Simulation summary

compound	case	functional	remark	result
SiCl3OC(CH3)(CHC(CH3)(O))* → acac* + SiCl3* on the Ru/Si-terminated (110) surface of CsCl-type RuSi	acac: acetylacetonate	rev-vdW-DF2	not checked against measurements; a lower, chelated state may have been missed	reaction energy (each species adsorbed separately) -0.67 eV
surface reaction Mo(C6H6)2_ads → Mo(C6H6)_ads + C6H6_ads on tetragonal MoSi2(112), Si termination	-	r2SCAN+rVV10//rev-vdW-DF2	this method puts whole depositions too far uphill	reaction energy (each species adsorbed separately) -3.44 eV
the reaction Al(CH2CHCH2)(C2H5)2* → Al(CH2CHCH2)(C2H5)* + C2H5* on Al/Rh-terminated RhAl(110)	-	optB88-vdW//rev-vdW-DF2	this method puts whole depositions too far uphill; a bond is so stretched that an adsorbate may be little more than its pieces	reaction energy (each species adsorbed separately) -0.16 eV
bare Rh(111)	reaction W(CO)5* → W(CO)4* + CO* (further dissociation; following W(CO)6 → W(CO)5* + CO*; the grafted W is bonded to four Rh of the surface), 0.99 nm² cell	rev-vdW-DF2//r2SCAN+rVV10	not checked against measurements; its electronic state is in doubt; r2SCAN+rVV10's magnetism here may be an artefact; the reference surface isn't in its lowest form	reaction energy -0.63 eV
HF* formation via H* + PtF* → HF* + Pt* on silicon-terminated PtSi(011) (axis convention b < a < c)	-	optB88-vdW//rev-vdW-DF2	this method puts whole depositions too far uphill	reaction energy (each species adsorbed separately) 0.63 eV
elementary step BH2N(C(CH3)(NCH3))(CH3)* → BHN(C(CH3)(NCH3))(CH3)* + H* on the (0001) surface of ruthenium	-	RPBE//rev-vdW-DF2	not checked against measurements	reaction energy (each species adsorbed separately) -0.12 eV
CCHC* decomposition to CHC* and C* over Si/Ti-terminated TiSi2(131) (C54 phase, a < b < c)	-	RPBE//rev-vdW-DF2	not checked against measurements; the surface itself rearranges	reaction energy (each species adsorbed separately) 0.82 eV
MoO2Cl(ads) → MoO2(ads) + Cl(ads) on the Mo(111) surface	-	rev-vdW-DF2	this method puts whole depositions too far uphill	reaction energy (each species adsorbed separately) -0.06 eV
surface reaction IrO(ads) → Ir(ads) + O(ads) on Ir(111)	-	RPBE//rev-vdW-DF2	this method puts whole depositions too far uphill	reaction energy (each species adsorbed separately) 1.31 eV
a-Si3N4 with 4.3 NH2/nm² and 4.3 NH/nm²	reaction Ru(dmbd)(CO)3 → Ru(dmbd)(CO)2* + CO (Ru(dmbd)(CO)3 = tricarbonyl(2,3-dimethylbutadiene)ruthenium) at a full inhibitor layer of acetic acid (bound by AcOH + NH2* → C2H3O2* + NH3; 4.3 per nm²), 1.16 nm² surface unit cell	r2SCAN+rVV10	not checked against measurements; its edge-sharing tetrahedra may be unusually reactive; one patch of a glass that a learned potential made; the slab has a lower form	reaction energy (from the separated reactants to the separated products) 1.96 eV
otherwise H-covered Si(001)-2×1	reaction Cl* + H* → HCl(g) (recombinative desorption) at the two atoms of one dimer (Si-Cl and Si-H), 2.36 nm² cell	r2SCAN+rVV10	not checked against measurements	reaction energy (to the separated products) 3.07 eV
elementary step Co(PF3)3* → Co(PF3)2* + PF3* on CoAl(110) with mixed Al/Co termination	-	r2SCAN+rVV10//rev-vdW-DF2	this method puts whole depositions too far uphill; the slab's lower magnetic state isn't used	reaction energy (each species adsorbed separately) -0.52 eV
SiOCH, modeled as methylated amorphous SiO2 with 2.8 Si-CH3 and 1.4 OH per nm²	reaction tBuCOOH → O2CtBu* + H* (by O-H scission, opening one of the surface's Si-O bonds; tBuCOOH = pivalic acid), 1.45 nm² surface unit cell	optB88-vdW//r2SCAN+rVV10	not checked against measurements; one patch of a glass that a learned potential made; the slab may have a lower form	reaction energy (from the separated reactants to the adsorbed products) -0.86 eV
bond scission of adsorbed SiICH3 that gives CH3* and SiI* on the Si-terminated (10-12) surface of TaSi2	-	optB88-vdW//rev-vdW-DF2	not checked against measurements	reaction energy (each species adsorbed separately) -0.31 eV
elementary step RhCl(PF3)2* → RhCl(PF3)* + PF3* on Si-terminated RhSi(011) in the MnP structure (b < a < c setting)	-	RPBE//rev-vdW-DF2	this method puts whole depositions too far uphill	reaction energy (each species adsorbed separately) 0.45 eV
reaction Ta((CH3)3CN)(N(CH3)2)3(NH2)* → Ta((CH3)3CN)(HN(CH3)2)(N(CH3)2)2(NH)* on N-terminated ε-TaN(10-11)	-	optB88-vdW//rev-vdW-DF2	this method puts whole depositions too far uphill	reaction energy (each species adsorbed separately) -0.03 eV